Calculated properties

* polar o-ZrO<sub>2</sub> co-doped with cation-site Gd (3.12%) and anion-site F (1.56%), unstressed, disorder represented by a single Zr<sub>31</sub>GdO<sub>63</sub>F quasirandom cell: r2SCAN+rVV10 (remark: not checked against measurements) mean optical permittivity 5.00
* ZrO<sub>2</sub> in the polar orthorhombic Pca2_1 structure with La replacing 6.25% and Gd replacing 6.25% of the cations, charge-balanced by vacancies on 3.12% of the O sites, unstressed, disorder represented by a single Zr<sub>28</sub>La<sub>2</sub>Gd<sub>2</sub>O<sub>62</sub> quasirandom cell: GGA-PBEsol (remark: not checked against measurements; the polar phase is strongly distorted) mean optical permittivity 5.36